Relaxed structures from a DFT study of NH2 adsorbed on Ru(10-15) precovered with 8.9 NH per nm²

They can include metastable forms and reference structures, such as a clean host or a free molecule. Learned potentials proposed many of the starting structures, and made any amorphous part.

A slab (H14N13Ru80), relaxed in rev-vdW-DF2 with the first 40 atoms held:
107
Lattice="12.5651 0 0 -1.1695 10.7792 0 0 0 22.5" pbc="T T F"
Ru 6.883 0.747 6
Ru 6.591 3.442 6
Ru 6.299 6.136 6
Ru 6.006 8.831 6
Ru 0.308 0.034 6.134
Ru 0.016 2.728 6.134
Ru -0.276 5.423 6.134
Ru -0.569 8.118 6.134
Ru 4.544 1.856 6.804
Ru 4.252 4.551 6.804
Ru 3.96 7.246 6.804
Ru 3.667 9.941 6.804
Ru 10.535 1.143 6.937
Ru 10.242 3.838 6.937
Ru 9.95 6.533 6.937
Ru 9.657 9.227 6.937
Ru 2.498 0.271 7.607
Ru 2.205 2.966 7.607
Ru 1.913 5.661 7.607
Ru 1.621 8.355 7.607
Ru 8.196 2.252 7.741
Ru 7.903 4.947 7.741
Ru 7.611 7.642 7.741
Ru 7.318 10.337 7.741
Ru 0.159 1.381 8.411
Ru -0.134 4.075 8.411
Ru -0.426 6.77 8.411
Ru -0.718 9.465 8.411
Ru 6.149 0.667 8.544
Ru 5.857 3.362 8.544
Ru 5.564 6.057 8.544
Ru 5.272 8.752 8.544
Ru 10.385 2.49 9.214
Ru 10.092 5.185 9.214
Ru 9.8 7.88 9.214
Ru 9.508 10.574 9.214
Ru 3.81 1.777 9.348
Ru 3.518 4.471 9.348
Ru 3.225 7.166 9.348
Ru 2.933 9.861 9.348
Ru 8.364 0.912 9.998
Ru 8.047 3.598 9.995
Ru 7.775 6.292 9.999
Ru 7.46 8.989 9.995
Ru 1.771 0.188 10.135
Ru 1.466 2.897 10.124
Ru 0.864 8.283 10.102
Ru 1.184 5.581 10.153
Ru 5.983 2.017 10.771
Ru 5.694 4.703 10.77
Ru 5.395 7.41 10.788
Ru 5.105 10.088 10.786
Ru 11.978 1.302 10.917
Ru 11.717 3.995 10.921
Ru 11.389 6.682 10.925
Ru 11.118 9.389 10.932
Ru 3.937 0.461 11.62
Ru 3.587 3.104 11.591
Ru 3.361 5.805 11.614
Ru 3.075 8.505 11.604
Ru 9.677 2.401 11.871
Ru 9.374 5.112 11.86
Ru 9.082 7.786 11.866
Ru 8.796 10.517 11.87
Ru 1.684 1.533 12.377
Ru 1.428 4.251 12.36
Ru 0.781 9.639 12.397
Ru 7.455 0.822 12.514
Ru 7.229 3.51 12.477
Ru 6.868 6.181 12.518
Ru 1.068 6.905 12.484
Ru 6.674 8.904 12.473
Ru 12.213 0.019 13.263
Ru 5.289 1.904 13.31
Ru 11.956 2.607 13.264
N 9.004 3.702 13.254
Ru 4.969 4.668 13.305
Ru 11.611 5.373 13.261
Ru 11.312 7.993 13.284
N 2.069 8.416 13.295
N 8.443 9.098 13.255
Ru 4.483 10.088 13.347
N 10.395 1.137 13.372
N 9.793 6.502 13.367
Ru 4.79 7.286 13.353
N 0.35 4.129 14.045
N -0.322 9.511 14.099
H 9.841 1.081 14.235
N 0.748 1.435 14.174
H 9.415 3.749 14.199
H 9.249 6.438 14.236
N 0.036 6.792 14.245
H 8.849 9.141 14.203
H 2.451 8.456 14.254
N 6.584 0.772 14.374
N 6.001 6.04 14.375
N 4.46 8.669 14.705
N 4.654 3.232 14.784
H 3.663 3.114 15.014
H 0.787 4.204 14.97
H 0.154 9.546 15.008
H 1.115 1.442 15.133
H 0.436 6.84 15.19
H 6.918 0.816 15.343
H 6.341 6.055 15.343
H 5.053 8.738 15.544
H 5.205 3.299 15.643

A slab (H14N13Ru80), relaxed in rev-vdW-DF2 with the first 40 atoms held:
107
Lattice="12.5651 0 0 -1.1695 10.7792 0 0 0 22.5" pbc="T T F"
Ru 6.883 0.747 6
Ru 6.591 3.442 6
Ru 6.299 6.136 6
Ru 6.006 8.831 6
Ru 0.308 0.034 6.134
Ru 0.016 2.728 6.134
Ru -0.276 5.423 6.134
Ru -0.569 8.118 6.134
Ru 4.544 1.856 6.804
Ru 4.252 4.551 6.804
Ru 3.96 7.246 6.804
Ru 3.667 9.941 6.804
Ru 10.535 1.143 6.937
Ru 10.242 3.838 6.937
Ru 9.95 6.533 6.937
Ru 9.657 9.227 6.937
Ru 2.498 0.271 7.607
Ru 2.205 2.966 7.607
Ru 1.913 5.661 7.607
Ru 1.621 8.355 7.607
Ru 8.196 2.252 7.741
Ru 7.903 4.947 7.741
Ru 7.611 7.642 7.741
Ru 7.318 10.337 7.741
Ru 0.159 1.381 8.411
Ru -0.134 4.075 8.411
Ru -0.426 6.77 8.411
Ru -0.718 9.465 8.411
Ru 6.149 0.667 8.544
Ru 5.857 3.362 8.544
Ru 5.564 6.057 8.544
Ru 5.272 8.752 8.544
Ru 10.385 2.49 9.214
Ru 10.092 5.185 9.214
Ru 9.8 7.88 9.214
Ru 9.508 10.574 9.214
Ru 3.81 1.777 9.348
Ru 3.518 4.471 9.348
Ru 3.225 7.166 9.348
Ru 2.933 9.861 9.348
Ru 8.359 0.902 10.001
Ru 8.048 3.598 10.008
Ru 7.771 6.291 10.004
Ru 7.464 8.987 9.996
Ru 1.772 0.185 10.12
Ru 1.458 2.892 10.13
Ru 1.185 5.564 10.117
Ru 0.882 8.292 10.101
Ru 5.992 2.014 10.778
Ru 5.691 4.692 10.785
Ru 5.389 7.4 10.783
Ru 5.109 10.084 10.773
Ru 11.978 1.297 10.922
Ru 11.697 3.992 10.941
Ru 11.385 6.688 10.922
Ru 11.123 9.388 10.928
Ru 3.933 0.435 11.624
Ru 3.616 3.067 11.551
Ru 3.006 8.49 11.579
Ru 3.361 5.848 11.67
Ru 9.686 2.383 11.867
Ru 9.375 5.123 11.871
Ru 9.089 7.785 11.876
Ru 8.797 10.511 11.879
Ru 1.034 6.964 12.334
Ru 0.839 9.629 12.326
Ru 1.691 1.546 12.374
Ru 1.453 4.247 12.41
Ru 7.439 0.796 12.527
Ru 7.224 3.5 12.502
Ru 6.863 6.174 12.52
Ru 6.665 8.895 12.472
N 9.008 3.695 13.245
Ru 12.241 0.013 13.268
Ru 5.293 1.907 13.326
Ru 11.95 2.604 13.255
Ru 11.629 5.415 13.267
Ru 11.361 8.008 13.271
N 8.431 9.093 13.265
Ru 4.417 10.055 13.336
N 10.406 1.124 13.375
Ru 4.977 4.657 13.352
N 9.813 6.518 13.375
Ru 4.791 7.356 13.366
N 2.951 5.073 13.528
N -0.209 9.522 14.037
N 0.297 4.126 14.067
H 9.859 1.065 14.242
N 0.756 1.449 14.171
H 9.415 3.737 14.192
H 9.264 6.463 14.242
N 0.16 6.842 14.177
H 8.836 9.143 14.211
H 2.641 5.712 14.279
N 6.543 0.723 14.37
N 5.994 6.095 14.382
N 4.415 8.688 14.725
N 4.812 3.214 14.856
H 0.277 9.57 14.939
H 0.768 4.185 14.977
H 1.135 1.488 15.125
H 0.521 6.919 15.137
H 3.85 3.138 15.202
H 6.86 0.758 15.346
H 6.343 6.1 15.347
H 5.459 3.27 15.646
H 4.994 8.801 15.57

A slab (H14N13Ru80), relaxed in rev-vdW-DF2 with the first 40 atoms held:
107
Lattice="12.5651 0 0 -1.1695 10.7792 0 0 0 22.5" pbc="T T F"
Ru 6.883 0.747 6
Ru 6.591 3.442 6
Ru 6.299 6.136 6
Ru 6.006 8.831 6
Ru 0.308 0.034 6.134
Ru 0.016 2.728 6.134
Ru -0.276 5.423 6.134
Ru -0.569 8.118 6.134
Ru 4.544 1.856 6.804
Ru 4.252 4.551 6.804
Ru 3.96 7.246 6.804
Ru 3.667 9.941 6.804
Ru 10.535 1.143 6.937
Ru 10.242 3.838 6.937
Ru 9.95 6.533 6.937
Ru 9.657 9.227 6.937
Ru 2.498 0.271 7.607
Ru 2.205 2.966 7.607
Ru 1.913 5.661 7.607
Ru 1.621 8.355 7.607
Ru 8.196 2.252 7.741
Ru 7.903 4.947 7.741
Ru 7.611 7.642 7.741
Ru 7.318 10.337 7.741
Ru 0.159 1.381 8.411
Ru -0.134 4.075 8.411
Ru -0.426 6.77 8.411
Ru -0.718 9.465 8.411
Ru 6.149 0.667 8.544
Ru 5.857 3.362 8.544
Ru 5.564 6.057 8.544
Ru 5.272 8.752 8.544
Ru 10.385 2.49 9.214
Ru 10.092 5.185 9.214
Ru 9.8 7.88 9.214
Ru 9.508 10.574 9.214
Ru 3.81 1.777 9.348
Ru 3.518 4.471 9.348
Ru 3.225 7.166 9.348
Ru 2.933 9.861 9.348
Ru 8.337 0.898 9.975
Ru 8.085 3.602 10.02
Ru 7.748 6.3 9.979
Ru 7.489 8.994 10.001
Ru 1.759 0.207 10.133
Ru 1.452 2.869 10.093
Ru 1.154 5.596 10.092
Ru 0.902 8.262 10.14
Ru 5.974 2.007 10.791
Ru 5.677 4.708 10.802
Ru 5.396 7.392 10.789
Ru 5.096 10.105 10.784
Ru 11.992 1.298 10.917
Ru 11.408 6.694 10.917
Ru 11.094 9.381 10.905
Ru 11.692 3.995 10.967
Ru 3.896 0.402 11.585
Ru 3.371 5.83 11.62
Ru 3.714 3.104 11.673
Ru 3.06 8.542 11.655
Ru 9.64 2.428 11.774
Ru 9.354 5.084 11.769
Ru 9.099 7.828 11.878
Ru 8.812 10.478 11.881
Ru 1.608 1.548 12.429
Ru 1.325 4.222 12.418
Ru 1.02 6.913 12.425
Ru 0.787 9.632 12.367
Ru 7.585 0.825 12.451
Ru 7.232 3.503 12.505
Ru 7.003 6.21 12.464
Ru 6.586 8.905 12.502
N 9.364 1.078 13.243
Ru 11.833 2.744 13.204
Ru 11.568 5.25 13.203
N 8.8 6.347 13.236
N 2.61 2.979 13.343
N 2.314 5.718 13.302
Ru 11.36 8.116 13.26
Ru 11.082 10.671 13.253
Ru 5.424 1.949 13.365
Ru 5.158 4.632 13.371
Ru 4.792 7.388 13.354
N 9.502 9.21 13.392
Ru 4.476 10.001 13.353
N 0.479 1.48 14.13
N -0.08 6.739 14.135
H 9.737 1.102 14.201
H 9.167 6.405 14.196
N -0.113 9.528 14.182
H 2.921 3.021 14.323
H 2.705 5.744 14.256
H 8.943 9.149 14.25
N 6.382 3.404 14.389
N 5.752 8.821 14.38
N 5.364 0.572 14.727
N 4.786 5.987 14.733
N 11.139 3.938 14.775
H 0.939 1.518 15.048
H 10.142 3.832 14.987
H 0.379 6.796 15.052
H 0.3 9.575 15.122
H 6.75 3.437 15.346
H 6.094 8.864 15.347
H 5.934 0.596 15.585
H 11.672 3.998 15.647
H 5.349 6.083 15.59

A slab (H14N13Ru80), relaxed in rev-vdW-DF2 with the first 40 atoms held:
107
Lattice="12.5651 0 0 -1.1695 10.7792 0 0 0 22.5" pbc="T T F"
Ru 6.883 0.747 6
Ru 6.591 3.442 6
Ru 6.299 6.136 6
Ru 6.006 8.831 6
Ru 0.308 0.034 6.134
Ru 0.016 2.728 6.134
Ru -0.276 5.423 6.134
Ru -0.569 8.118 6.134
Ru 4.544 1.856 6.804
Ru 4.252 4.551 6.804
Ru 3.96 7.246 6.804
Ru 3.667 9.941 6.804
Ru 10.535 1.143 6.937
Ru 10.242 3.838 6.937
Ru 9.95 6.533 6.937
Ru 9.657 9.227 6.937
Ru 2.498 0.271 7.607
Ru 2.205 2.966 7.607
Ru 1.913 5.661 7.607
Ru 1.621 8.355 7.607
Ru 8.196 2.252 7.741
Ru 7.903 4.947 7.741
Ru 7.611 7.642 7.741
Ru 7.318 10.337 7.741
Ru 0.159 1.381 8.411
Ru -0.134 4.075 8.411
Ru -0.426 6.77 8.411
Ru -0.718 9.465 8.411
Ru 6.149 0.667 8.544
Ru 5.857 3.362 8.544
Ru 5.564 6.057 8.544
Ru 5.272 8.752 8.544
Ru 10.385 2.49 9.214
Ru 10.092 5.185 9.214
Ru 9.8 7.88 9.214
Ru 9.508 10.574 9.214
Ru 3.81 1.777 9.348
Ru 3.518 4.471 9.348
Ru 3.225 7.166 9.348
Ru 2.933 9.861 9.348
Ru 8.363 0.908 10.001
Ru 8.049 3.596 9.999
Ru 7.772 6.295 10
Ru 7.461 8.989 10.005
Ru 1.778 0.188 10.109
Ru 1.464 2.893 10.118
Ru 1.169 5.574 10.137
Ru 0.883 8.272 10.116
Ru 5.985 2.017 10.768
Ru 5.702 4.701 10.773
Ru 5.39 7.405 10.785
Ru 5.102 10.083 10.79
Ru 11.975 1.3 10.924
Ru 11.711 3.999 10.929
Ru 11.371 6.68 10.916
Ru 11.131 9.382 10.924
Ru 3.929 0.433 11.632
Ru 3.591 3.096 11.576
Ru 3.361 5.777 11.569
Ru 3.037 8.499 11.626
Ru 9.677 2.399 11.875
Ru 9.375 5.124 11.868
Ru 9.097 7.797 11.87
Ru 8.8 10.514 11.874
Ru 1.435 4.237 12.347
Ru 0.783 9.651 12.315
Ru 1.679 1.543 12.372
Ru 7.449 0.827 12.506
Ru 7.211 3.509 12.499
Ru 6.847 6.19 12.514
Ru 1.161 6.917 12.487
Ru 6.667 8.893 12.481
Ru 12.234 0.011 13.274
Ru 5.285 1.925 13.307
Ru 11.954 2.608 13.268
N 8.996 3.707 13.251
Ru 4.976 4.64 13.307
Ru 11.637 5.395 13.256
Ru 11.366 8.015 13.269
N 8.439 9.096 13.262
N 10.405 1.137 13.37
N 9.822 6.517 13.356
Ru 4.517 10.072 13.399
Ru 4.706 7.326 13.454
N 2.706 7.705 13.488
N 0.359 4.132 14.038
N -0.216 9.525 14.053
H 9.86 1.077 14.239
N 0.752 1.444 14.179
H 9.397 3.752 14.2
H 9.287 6.461 14.232
N 0.095 6.818 14.208
H 8.854 9.147 14.206
H 2.486 8.335 14.277
N 6.586 0.8 14.368
N 5.973 6.076 14.353
N 4.645 3.229 14.808
N 4.641 8.781 14.828
H 3.655 3.105 15.037
H 0.809 4.199 14.957
H 0.226 9.586 14.977
H 1.123 1.468 15.137
H 0.515 6.861 15.146
H 6.91 0.839 15.341
H 6.34 6.106 15.312
H 5.38 8.846 15.544
H 5.195 3.288 15.669
